Computed values

Cu in Fm-3m, antimony impurity atom on the (111) facet, unreconstructed, with the A step (close-packed, with a square microfacet), on the vicinal (557) surface with terraces 12.4 Å wide, one Sb per 7.6 Å of step, with Sb in place of a top-layer Cu atom in the terrace's middle by GGA-PBEsol (remark: converged only to about 0.04 eV) → work function minus that of the bare surface -0.06 eV